Calculated properties

LaCaH₄F in #160 by r²SCAN -> cell volume per atom 12 Å^3/atom